Within scalar-relativistic PBE0, the isolated neutral Rb–Sr diatomic system (lowest-energy electronic solution found, vs. two non-interacting atoms) (remark: not checked against measurements) is found to have an interaction potential at an internuclear distance of 3.5 Å of 0.297 eV, an interaction potential at an internuclear distance of 3.75 Å of 0.055 eV and an interaction potential at an internuclear distance of 4 Å of -0.088 eV. the isolated neutral Li–K diatomic system (lowest-energy electronic solution found, vs. two non-interacting atoms) was studied in scalar-relativistic LDA (remark: not checked against measurements), where its interaction potential at an internuclear distance of 0.25 Å equals 948.6 eV, its interaction potential at an internuclear distance of 0.3 Å equals 653.2 eV, its interaction potential at an internuclear distance of 0.35 Å equals 460.6 eV, its interaction potential at an internuclear distance of 0.4 Å equals 332.1 eV, its interaction potential at an internuclear distance of 0.45 Å equals 245.4 eV and its interaction potential at an internuclear distance of 0.5 Å equals 186.0 eV. Within scalar-relativistic Hartree-Fock, the isolated neutral Se–Ru diatomic system (lowest-energy electronic solution found, vs. two non-interacting atoms) (remark: not checked against measurements) is found to have an interaction potential at an internuclear distance of 0.7 Å of 702.9 eV, an interaction potential at an internuclear distance of 0.8 Å of 435.8 eV, an interaction potential at an internuclear distance of 0.9 Å of 276.6 eV, an interaction potential at an internuclear distance of 1 Å of 176.5 eV, an interaction potential at an internuclear distance of 1.1 Å of 111.8 eV and an interaction potential at an internuclear distance of 1.2 Å of 70.91 eV. the isolated neutral Mn–Cs diatomic system (lowest-energy electronic solution found, vs. two non-interacting atoms) was studied in scalar-relativistic MP2 (remark: not checked against measurements), where its interaction potential at an internuclear distance of 2.8 Å equals 1.148 eV, its interaction potential at an internuclear distance of 3 Å equals 0.685 eV and its interaction potential at an internuclear distance of 3.25 Å equals 0.295 eV. Within scalar-relativistic MP2, an isolated pair of neutral Mn and Zr atoms (lowest electronic state found, relative to the separate atoms) (remark: not checked against measurements) is found to have an interaction potential at an internuclear distance of 0.8 Å of 291.6 eV, an interaction potential at an internuclear distance of 0.9 Å of 164.3 eV, an interaction potential at an internuclear distance of 1 Å of 93.44 eV, an interaction potential at an internuclear distance of 1.1 Å of 52.04 eV and an interaction potential at an internuclear distance of 2 Å of 1.187 eV. the isolated neutral Mn–Ge diatomic system (lowest-energy electronic solution found, vs. two non-interacting atoms) was studied in scalar-relativistic CCSD(T) (remark: not checked against measurements), where its interaction potential at an internuclear distance of 1.8 Å equals 1.801 eV, its interaction potential at an internuclear distance of 2 Å equals -0.199 eV and its interaction potential at an internuclear distance of 2.2 Å equals -1.002 eV. Within scalar-relativistic r2SCAN, the isolated neutral K–Ag diatomic system (lowest-energy electronic solution found, vs. two non-interacting atoms) (remark: not checked against measurements) is found to have an interaction potential at an internuclear distance of 2 Å of 1.230 eV, an interaction potential at an internuclear distance of 2.2 Å of -0.210 eV and an interaction potential at an internuclear distance of 2.4 Å of -0.970 eV. a homonuclear pair of neutral manganese atoms in isolation (lowest-energy electronic solution found, vs. two non-interacting atoms) was studied in scalar-relativistic ωB97M-V (remark: not checked against measurements), where its interaction potential at an internuclear distance of 0.5 Å equals 1075.5 eV, its interaction potential at an internuclear distance of 0.6 Å equals 538.0 eV, its interaction potential at an internuclear distance of 0.7 Å equals 286.4 eV, its interaction potential at an internuclear distance of 0.8 Å equals 162.0 eV, its interaction potential at an internuclear distance of 0.9 Å equals 93.98 eV and its interaction potential at an internuclear distance of 1 Å equals 54.75 eV.